Simulation summary

hybrid DFT (HSE06) gives the (001) face of CuF₁₂Sb₂ [P-1, triclinic] (outermost layer F, subsurface F and SbF, from the bulk band edges) a CBM depth below vacuum of 6.72 eV. hybrid DFT (HSE06) gives a F-on-O substitution paired with a F-on-O substitution in hexagonal GeO₂ a net spin moment at charge +2 of 0 μB, a net spin moment at charge 0 of 0 μB and a net spin moment at charge -2 of 0 μB.